First-principles data

LDA gives the SiO₂(0.4 nm)/HfO₂(2.9 nm)/TiN heterostructure whose capping plane contains 1 aluminum and 1 yttrium atoms and whose contact plane contains 1 platinum and 1 ruthenium atoms a gate-source threshold voltage of 0.652 V, a log10 of the gate leakage current density of -9.59 A/cm², a channel charge per unit area of 0.823 10¹²/cm², a metal gate EWF of 4.86 eV and a separation work of 7.78 J m⁻².